- Ta at the Σ3 (112)[1-10] symmetric tilt grain boundary in bcc Mo, one solute atom per 0.73 nm²: RPBE (remark: only its sign in r2SCAN was checked against measurements) free-surface minus interface segregation energy per solute atom (Rice-Wang, negative = embrittling), with the solute at its as-cleaved surface site 0.19 eV
- Cl at the Mo(110)/TiN(111) coincidence interface with Ti-terminated TiN, one solute atom per 0.98 nm², matched at 14:13 surface cells, rotated by 0.8°, TiN strained by 0.2% and -2.7%: r²SCAN (remark: this method missed its lab check; an idealized interface, with no sites tried inside the TiN) solute-induced change in the work of separation per solute atom in the Rice-Wang model, solute on the TiN side after fracture (negative = embrittling) -5.45 eV, segregation-induced change in W$_{sep}$ per unit area (solute staying on the TiN fracture surface) -0.89 J/m²
- interstitially dissolved H at the [1-10] symmetric tilt Σ3 (112) grain boundary in CsCl-type RhAl, one solute atom per 0.87 nm²: PBEsol (remark: not checked against measurements) free-surface minus interface segregation energy per solute atom (Rice-Wang, negative = embrittling), with the most stable site on either fracture surface -0.68 eV
- Cl segregated at the Σ9 (221)[1-10] symmetric tilt grain boundary in fcc Cu, one solute atom per 0.77 nm²: RPBE (remark: only its sign in r2SCAN was checked against measurements) free-surface minus interface segregation energy per solute atom (Rice-Wang, negative = embrittling), with the most stable site on either fracture surface -3.10 eV
- fcc Ir Σ11 (113)[1-10] symmetric tilt grain boundary containing Ag solute, one solute atom per 0.86 nm²: r²SCAN (remark: only its sign was checked against measurements) free-surface minus interface segregation energy per solute atom (Rice-Wang, negative = embrittling), with the solute at its as-cleaved surface site -1.35 eV, change in the Griffith work of interfacial separation due to the solute (solute left at the site where cleavage finds it) -0.25 J/m²
- nitrogen incorporated interstitially at the coincidence phase boundary between (110)-oriented tetragonal MoSi$_2$ and Si-terminated, (111)-oriented cubic (3C) SiC, one solute atom per 0.71 nm², matched at 4:9 surface cells, rotated by 0.1°, SiC strained by -2% and -2.3%: RPBE (remark: the same calculation in r2SCAN missed its lab check; an idealized interface, with no sites tried inside the SiC; includes a transfer of charge that parted faces wouldn't have) solute-induced change in the work of separation per solute atom in the Rice-Wang model, solute on the SiC side after fracture (negative = embrittling) -0.28 eV
- P occupying Al sites at the coincidence-lattice interface of Al$_3$Sc(111) against Ta-terminated TaN(0001) (WC structure), one solute atom per 0.87 nm², matched at 1:4 surface cells, rotated by 0°, TaN strained by -1.6% and -1.6%: PBEsol (remark: the same calculation in r2SCAN missed its lab check; an idealized interface, with no sites tried inside the TaN; the conductor would break within itself first) solute-induced change in the work of separation per solute atom in the Rice-Wang model, solute on the Al$_3$Sc side after fracture (negative = embrittling) -0.70 eV
- tetragonal MoSi$_2$(110)/TiN(111) CSL heterointerface (Ti-terminated TiN) with interstitial N, one solute atom per 0.71 nm², matched at 4:9 surface cells, rotated by 0.1°, TiN strained by 0.9% and 0.6%: PBEsol (remark: the same calculation in r2SCAN missed its lab check; an idealized interface, with no sites tried inside the TiN; the conductor would break within itself first) solute-induced change in the work of separation per solute atom in the Rice-Wang model, solute on the TiN side after fracture (negative = embrittling) -1.84 eV
- solute Mn at the Mo(110)/bcc-Ta(110) CSL heterointerface, one solute atom per 0.63 nm², matched at 9:8 surface cells, rotated by 19.5°, Ta strained by 1.1% and 1.1%: r²SCAN (remark: this method missed its lab check; an idealized interface, with no sites tried inside the Ta; an atom of the conductor has entered the other material) change in ideal work of separation per segregant atom, Rice-Wang thermodynamic model, segregant on the Mo fracture surface (negative if embrittling) -1.00 eV, ΔW$_{sep}$ (solute on the Mo fracture surface) -0.25 J/m²
- substitutional Ru on Cu sites at the (101)[010] symmetric tilt grain boundary of θ-phase CuAl$_2$, one solute atom per 0.92 nm²: r²SCAN (remark: not checked against measurements; a lower structure of the clean boundary exists) free-surface minus interface segregation energy per solute atom (Rice-Wang, negative = embrittling), with the most stable site on either fracture surface 0.38 eV, W$_{sep}$(segregated) − W$_{sep}$(clean), solute at the lowest-energy site on either fracture surface 0.07 J/m², surface segregation energy from a substitutional site in bulk CuAl$_2$, solute at its most stable site on either fracture surface (negative if bound) 0.11 eV
- S solute at the Ir(111)∥BLG coincidence-lattice interface, one solute atom per 0.83 nm², matched at 13:16 surface cells, rotated by 13.9°, graphene strained by -0.5% and -0.5%: RPBE+D4 (remark: the same calculation in r2SCAN missed its lab check; an idealized interface, with no sites tried inside the graphene) change in ideal work of separation per segregant atom, Rice-Wang thermodynamic model, segregant on the Ir fracture surface (negative if embrittling) -1.41 eV
- F at the coincidence interface of Ru(0001) with Ti-terminated TiN(111), one solute atom per 1.01 nm², matched at 16:13 surface cells, rotated by 13.9°, TiN strained by 0.3% and 0.3%: PBEsol (remark: the same calculation in r2SCAN missed its lab check; an idealized interface, with no sites tried inside the TiN; the conductor would break within itself first) solute-induced change in the work of separation per solute atom in the Rice-Wang model, solute on the TiN side after fracture (negative = embrittling) -3.86 eV